Calculations on ScFeAu4 [P4/mmm] with PBEsol+SOC yield a theoretical band gap of 0.00 eV.
With optB88-vdW, we obtain for CdSe [P42/mnm] (+3.6% shear deformation between [110] and [001]) a theoretical smallest direct gap of 0.469 eV. In the lab, unstrained CdSe (P63mc) shows a band gap of 1.74 eV (300 K).
Calculations on GaAl3As2PSb [Cm] with DFT (PBEsol) yield a bulk modulus of 69 GPa.
With DFT (PBEsol), we obtain for Ni2CuAl [P4/mmm] a volume of 11.1 Å³/atom.
With SCAN, we obtain for Mo2ZnC [P-6m2] a formation energy of 0.08 eV/atom.
Calculations on SnCd4Se2Te3 [R3m] with r2SCAN meta-GGA yield a density of states within about 0.2 eV of the Fermi level of 0.129 states/eV per atom.
Calculations on In2SSe2 [Imm2] with r2SCAN meta-GGA (remark: doubtful) yield a mean lattice thermal conductivity at 300 K of 3.655 W/(m K) and a mean lattice thermal conductivity at 300 K with a single isotope of each element of 3.698 W/(m K).
With DFT (PBEsol), we obtain for MgHg3O4 [I4/mmm] a density of states within about 0.2 eV of the Fermi level of 0.094 states/eV per atom.
With HLE17, we obtain for Na3PTe4 [I-43m] a hole mass (harmonic mean over directions) of 0.749 m_e.
Calculations on Ca3MgRh4N4 [I4/mmm] with DFT (PBEsol) yield a formation energy of -0.56 eV/atom.
Calculations on Al4PAsSb2 [Pmm2] with DFT (PBEsol) yield a bulk modulus of 65 GPa.
With HSE06 hybrid DFT, we obtain for FeGa3 [P42/mnm] a theoretical smallest direct gap of 1.545 eV.
Calculations on Ga2Sc2AlN5 [R3m] (at 9 gigapascals) with r2SCAN+D3(BJ)-ATM yield a mean electronic relative permittivity of 7.762 and a long-wavelength refractive index (mean over directions) of 2.786.
Calculations on KLi2AsBr6 [R-3] with r2SCAN meta-GGA yield a lattice constant a of 6.762 Å, a lattice constant c of 23.46 Å, a density of 3.256 g/cm³ and a mean distance to the nearest neighbour of 2.735 Å.
With r2SCAN meta-GGA, we obtain for InGa3P3Sb [P3m1] (in the InGa3As3Sb lattice) a theoretical band gap of 0.00 eV.
With HSE06 hybrid DFT, we obtain for MoWN [Pmmn] a density of states within about 0.4 eV of the Fermi level of 0.264 states/eV per atom, a highest zone-centre vibration of the computed cell of 614.0 cm⁻¹ and an energy of mixing from Mo2N and W2N in the Pmmn structure of 3.704 meV/atom.
Calculations on BeZnSi2As4 [I-4] with PET-MAD-S 1.6 (machine-learned potential) yield an elastic constant C44 of 66.38 GPa, a Poisson's ratio (Hill average) of 0.216, a longitudinal speed of sound in a polycrystal of 5.678 km/s, a transverse speed of sound in a polycrystal of 3.417 km/s and an elastic Debye temperature of 412.9 K.
With HSE06 hybrid DFT, we obtain for CrGa4 [Im-3m] a theoretical band gap of 0.00 eV.
Calculations on Na2TlPO4 [Imm2] with AFQMC yield a cohesive energy of 4.451 eV/atom.
Calculations on Ag3In [Pmm2] with r2SCAN meta-GGA (remark: doubtful: the k-mesh, or the interpolation on it, may be too coarse) yield a density of states within about 0.2 eV of the Fermi level of 0.278 states/eV per atom.
Calculations on Mg2SCl2 [P-3m1] with HSE06+D3(BJ) yield an electron effective mass of 0.46 m_e.
With GFN1-xTB (tight binding), we obtain for GeSiC2 [P-6m2] (+0.5% [1-100] uniaxial strain) (remark: doubtful: it relaxed to a cell whose proportions differ from the given one's by over 8%) an energy relative to the unstrained cell of 0.432 meV/atom and a uniaxial stress, positive in tension of 1.519 GPa.
With DFT (PBEsol), we obtain for Na2CdPbS2Se2 [Fmm2] (remark: doubtful: the gap is so narrow that the bands may be inverted) a hole mass (harmonic mean over directions) of 1.287 m_e.
Calculations on CaZn2Al2 [I4/mmm] with r2SCAN meta-GGA yield a density of states within about 0.2 eV of the Fermi level of 0.331 states/eV per atom, a Drude plasma energy (mean over directions) of 6.323 eV, a Drude plasma energy (in the basal plane) of 6.468 eV, a Drude plasma energy (along c) of 6.023 eV, a resistivity times mean free path, ρλ (mean over directions) of 11.97 10⁻¹⁶ Ω m² and a resistivity times mean free path, ρλ (in the basal plane) of 11.68 10⁻¹⁶ Ω m².
Calculations on CuInI4 [I-4] with DFT (PBEsol) yield a volume of 37.5 Å³/atom.
With HSE12, we obtain for ScTiPtGa [P4mm] a volume of 16.6 Å³/atom.
Calculations on InGa3P2As2 [R3m] with r2SCAN+SOC yield a formation energy of -0.42 eV/atom.
With MACE-MPA-0 (machine-learned potential), we obtain for In2AlAs2Sb [P3m1] (on the lattice of In2AlP2Sb) (remark: without LO-TO splitting) a highest zone-center phonon of 323 cm-1.
Calculations on V6Mo [R-3] ((0001)-plane biaxial strain: -1.5%) with r2SCAN meta-GGA (remark: without LO-TO splitting) yield a highest zone-center phonon of 262 cm-1.
With SevenNet-0 (machine-learned potential), we obtain for NbO [Pm-3m] (+3% biaxial strain in the (110) plane) a lowest optical phonon at the zone centre (negative if imaginary) of 45.13 cm⁻¹.
Calculations on In2Ga2As3Sb [P3m1] with r2SCAN meta-GGA yield a lattice constant a of 4.228 Å, a lattice constant c of 14.05 Å, a density of 5.462 g/cm³, a mean distance to the nearest neighbour of 2.554 Å, a shortest distance from In to its first shell of neighbours of 2.614 Å and a longest distance from In to its first shell of neighbours of 2.820 Å.
With HSE06 hybrid DFT, we obtain for η-AuSn4 [Ccce] (under uniaxial strain of +3% in the [100] direction, other dimensions fixed) a density of states within about 0.2 eV of the Fermi level of 0.415 states/eV per atom and a uniaxial stress, positive in tension of 2.698 GPa.